[r2SCAN+rVV10] palmierite-type strontium orthovanadate(10-11) surface: E_surf = 0.90 J/m²
[r2SCAN] Ho4PdGa12(100) surface in Im-3m: E_surf = 1.23 J/m²
[r2SCAN+rVV10] BiSc4Te3 in I4/mmm, (001) surface: E_surf = 0.52 J/m²
[r2SCAN] MgCl6(021) surface in P-1: E_surf = 0.07 J/m²
[r2SCAN+rVV10] Rb3Hg4Bi2(20-1) surface in C2/m: E_surf = 0.48 J/m²
[r2SCAN] MnSc2O4(100) surface in Fd-3m: E_surf = 1.29 J/m²
[r2SCAN] K2NaAlO3(021) surface in C2/m (remark: perhaps lowered by a distortion): E_surf = 0.50 J/m²
[r2SCAN] Sc2FeRu2Rh3B2(130) surface in Pbam: E_surf = 2.50 J/m²
[r2SCAN] Ba4Ir2O9 in P321, (10-11) surface: E_surf = 0.70 J/m²
[PBEsol] CoIn2(010) surface in Fddd, spin-paired calculation: E_surf = 1.08 J/m²
[r2SCAN] Ta2NbRe(111) surface in Fm-3m: E_surf = 3.13 J/m²
[r2SCAN] ZnAlON(100) surface in Pmn2_1: E_surf = 1.83 J/m²
[r2SCAN+rVV10] Zn2SiTe4(102) surface in I-4: E_surf = 0.55 J/m²
[r2SCAN] Ba3Ga4O9 in P-1, (100) surface: E_surf = 0.69 J/m²
[r2SCAN] Mn3Pd7(30-1) surface in C2/m: E_surf = 1.71 J/m²
[r2SCAN] Sr3CrN3(10-10) surface in P6_3/m, spin-paired calculation: E_surf = 0.84 J/m²
[r2SCAN+rVV10] LiIn3As2S2(114) surface in P-4m2: E_surf = 0.64 J/m²
[r2SCAN] Fe3Co4Ge in P4/mmm, (001) surface: E_surf = 2.38 J/m²
[r2SCAN] Y3Ni3Ga8(011) surface in Immm, spin-paired calculation: E_surf = 1.37 J/m²
[r2SCAN] FeRh6B3 in Cm, (110) surface: E_surf = 2.10 J/m²
[PBEsol] Sr2NiRh2(021) surface in Cmce: E_surf = 0.94 J/m²
[r2SCAN+U] neodymium scandium oxide(100) surface in Pnma: E_surf = 1.36 J/m²
[r2SCAN] Y4Cd3In(11-20) surface in R-3m: E_surf = 1.06 J/m²
[r2SCAN] Fe7Ni5(113) surface in P4/mmm: E_surf = 2.33 J/m²
[r2SCAN] Ta4NiGa(102) surface in P4/nbm, spin-paired calculation: E_surf = 2.87 J/m²
[r2SCAN] LaMnRhSi2 in I-4m2, (104) surface: E_surf = 1.49 J/m²
[r2SCAN] PrNiHg(010) surface in Cmcm, spin-paired calculation: E_surf = 0.81 J/m²
[r2SCAN+rVV10] P2O3F4 in Cmcm, (310) surface (remark: perhaps lowered by a distortion): E_surf = 0.05 J/m²
[r2SCAN] tau7-Fe2Al3Si3(010) surface, spin-paired calculation: E_surf = 1.51 J/m²
[r2SCAN] Mn5ZnGa4(103) surface in P4/mmm: E_surf = 1.35 J/m²
[r2SCAN] Sc4Pt7Ge6 in Im-3m, (111) surface: E_surf = 1.14 J/m²
[r2SCAN] Ag6CdF12(10-11) surface in R-3: E_surf = 0.34 J/m²